Task: estimate the optB88-vdW//rev-vdW-DF2 result for SiOC(CH3)(CHC(CH3)(O)) adsorbed on Si-terminated CoSi2(111) (remark: the same calculation in rev-vdW-DF2 missed its lab check).
Answer: formation energy relative to CH4(g), H2O(g), SiH4(g) and H2(g) 3.86 eV

Q: What does optB88-vdW//rev-vdW-DF2 give for CH3C(C)CCH2 adsorbed on Ru(0001) (remark: the same calculation in rev-vdW-DF2 missed its lab check)?
A: The energy of formation from CH4(g) and H2(g) is 3.84 eV.

Task: estimate the rev-vdW-DF2 result for Ru(OH) adsorbed on Ru/Si-terminated CsCl-type RuSi(110) (remark: this method missed its lab check).
Answer: formation energy w.r.t. Ru(s) + H2O(g) + H2(g) 1.05 eV

Q: What does rev-vdW-DF2 give for adsorbed CH3C(O)CHCCHC on Ir(111) (remark: this method missed its lab check)?
A: The formation energy relative to CH4(g), H2O(g) and H2(g) is 5.58 eV.